DFT results

formula	space group	method	magnetic moment per atom [Bohr magnetons per atom]
Ga₃Ti₂Zr₃	#193	r2SCAN	0.2
Sc3Te4	C2/m	r²SCAN+rVV10	0.0
Ti6Zn5Ga	Cmmm	r2SCAN	0.0
FeIr4Ga3	P4/mmm	r2SCAN	0.6
BaMnS₃Sr	#63	r²SCAN+rVV10	0.0
AgCuF₄	#14	r2SCAN	0.0
Rb2AgCrS4	Fddd	r²SCAN+rVV10	0.0
KMnF₄ (potassium tetrafluoromanganate(III))	#14	r²SCAN+U	0.7